First-principles data

[WC] AuLaO3 [P2_1/m], zinc replacing gold (Zn_Au), 1 out of 6 (remark: doubtful: it includes the strain energy of another functional's geometry): substitution energy = -1.3 eV
[r2SCAN+D3(BJ)] CdI3 [C2], selenium replacing iodine (Se_I) (site 2 of 4), 1 out of 36 (remark: doubtful: it includes the strain energy of another functional's geometry): substitution energy = 1.6 eV
[r2SCAN+D3(BJ)] ClSSc [Pmmn], gallium replacing scandium (Ga_Sc), 1 out of 8: substitution energy = 4.5 eV
[r²SCAN] double perovskite Bi2MnNiO6 [P2_1/c], antimony replacing bismuth (Sb_Bi), 1 out of 8: substitution energy = 0.4 eV
[rMS-RPBEl] BaPd2P2 [Cmme], Pt substituting for Pd (4-fold site), 1 in 12 (remark: doubtful: the cells may differ in a second way, such as a distortion that only some of them made, so their differences needn't come from the stated change): substitution energy = -0.2 eV
[DFT-LDA] K2TeS3 [P21/c], Sb substituting for Te, 1 in 4 (remark: doubtful: it includes the strain energy of another functional's geometry): substitution energy = 0.2 eV
[r2SCAN+rVV10] NiRu2Sc3 [P4/mmm], zinc replacing nickel (Zn_Ni), 1 out of 4: substitution energy = 0.2 eV
[r2SCAN+D3(BJ)-ATM] stannite CCdTS [I-42m], germanium replacing sulfur (Ge_S), 1 out of 16: substitution energy = 2.7 eV
[HSE] CuIrMg4 [I422], silver replacing magnesium (Ag_Mg), 1 out of 32 (remark: doubtful: it includes the strain energy of another functional's geometry): substitution energy = 0.6 eV
[r2SCAN+SOC] LaPd4Al [Cmmm], Sc substituting for La, 1 in 6 (remark: doubtful: it includes the strain energy of another functional's geometry): substitution energy = 1.1 eV
[r2SCAN+SOC] AsBiSe [Pnma], tellurium replacing arsenic (Te_As), 1 out of 8 (remark: doubtful: it includes the strain energy of another functional's geometry): substitution energy = 0.0 eV
[GGA-PBEsol] AgAlY [P31m], nickel replacing silver (Ni_Ag) (next to 6 Al and 3 Y), 1 out of 9: substitution energy = -0.6 eV